Calculated properties

When gaseous RhCp(C2H4) (name: (cyclopentadienyl)(ethylene)rhodium) is calculated with ωB97M-V//ωB97X-D3(BJ) (remark: not checked against measurements), the vertical ionization energy is 6.96 eV, the adiabatic IP is 6.59 eV, the E(neutral) − E(anion) with both at the neutral equilibrium geometry is 0.55 eV, the electron affinity (adiabatic) is 1.05 eV and the vertical photodetachment energy of the anion is 1.42 eV.